We ran optB88-vdW//r2SCAN+rVV10 on the reaction Mo(NtBu)2(NMe2)2 → Mo(NtBu)2(NMe2)* + NMe2* (Mo(NtBu)2(NMe2)2 = bis(tert-butylimido)bis(dimethylamido)molybdenum) at a full inhibitor layer of trimethoxy(propyl)silane (bound by Si(nPr)(OMe)3 → SiC5H13O2* + CH2O* + ½ H2; 2.0 per nm²) on bare Mo(110) (1.54 nm² cell) (remark: not checked against measurements; a product has no bond to the surface, and might desorb; the inhibitors move aside, over an unknown barrier) and found that its adsorbed-product state energy with respect to the isolated reactants is 0.53 eV. We ran r2SCAN meta-GGA on a Ga atom (neighbours O at 1.78, 1.89 and 1.90 Å; H at 1.58 Å; nearest metal Zn at 3.07 Å; 1.58 Å from the defect) at an O vacancy holding one H (charge -1; as H on metal; the missing O was bonded to 1 In, 2 Ga and 1 Zn; nearest metals Ga at 1.8 Å, In at 2.5 Å, Ga at 2.5 Å, Zn at 2.7 Å and Zn at 2.9 Å) in low-density amorphous structure of InGaZnO$_{4}$ at 5.53 grams per cubic centimetre (remark: not checked against measurements; a learned potential made the glass; it may ionize in a larger cell; metals trap two of the electrons, and in HSE06 such forms are almost never as stable as charge +1; includes a lasting rearrangement of the glass; without the cell's charged background, about 0.2 eV higher per unit of positive charge; with the core hole its sign may differ) and found that its initial-state Ga 1s core-level shift (CLS) from the mean Ga binding energy in the defect-free film is -0.14 eV and its initial-state Ga 1s core-level shift (CLS) from the same atom's binding energy in the pristine structure is -0.03 eV. We ran rev-vdW-DF2 on Ru(C$_{2}$H$_{5}$)Cl(CO)$_{3}$* on Ru(0001) (remark: a ligand is bound by another atom than usual) and found that its intramolecular Ru–O bond length of the adsorbed species is 2.31 angstrom and its intramolecular Ru–Cl bond length of the adsorbed species is 2.53 angstrom. We ran PBEsol (partly with r2SCAN force constants) + T-matrix and Boltzmann transport on phosphorus vacancies in zinc-blende AlP (charge +3, no free-carrier scattering, 1e20 defects/cm³) (remark: the same calculation in r2SCAN missed its lab check on dopants that give free carriers; the defect's scattering is probably a little low; a lower structure may have been missed; this charge state may not be the stable one) and found that its mean defect-induced phonon scattering rate at 1 THz is 1.1 ns⁻¹, its mean defect-induced phonon scattering rate at 1.5 THz is 6.5 ns⁻¹, its mean defect-induced phonon scattering rate at 2 THz is 26 ns⁻¹, its mean defect-induced phonon scattering rate at 3 THz is 200 ns⁻¹, its mean defect-induced phonon scattering rate at 4 THz is 170 ns⁻¹ and its mean defect-induced phonon scattering rate at 6 THz is 140 ns⁻¹. We ran PBE0-D3(BJ)//ωB97X-D3(BJ) on the gas-phase dissociative ionization e⁻ + SiMe2(NiPr2) → SiMe2⁺ + NiPr2 + 2 e⁻ (remark: not checked against measurements) and found that its thermochemical reaction threshold ΔE(0 K) is 10.41 eV. We ran r2SCAN-D4//PBE0-D3(BJ) on the gas-phase reaction AlHEt2 → AlHEt + Et (remark: not checked against measurements) and found that its DH_298 (bond dissociation enthalpy) is 289.5 kJ/mol. When acetone adsorbed on amorphous SiO2 with 2.1 OSiMe3 and 2.1 OH per nm² (coverage 0.69 per nm², intact) is calculated with HSE06-D3//r2SCAN+rVV10 (remark: not checked against measurements; distant slab atoms move, so it may depend on the cell's size; one small patch, and a learned potential made the glass; the surface is metastable, as it has a lower form; at best metastable, as a reacted form is lower in r2SCAN+rVV10), the adsorption energy, negative when adsorption is favourable is -0.66 eV. We ran HSE06 on r2SCAN geometries on an O atom (bonded to 2 In, 1 Ga and 1 Zn at 2.04 to 2.22 Å) in a-InGaZnO (In:Ga:Zn = 4:1:1) (defect-free, quenched sample 4) (remark: such values missed their lab check; a learned potential made the glass) and found that its C_Q(¹⁷O) is 3.27 MHz.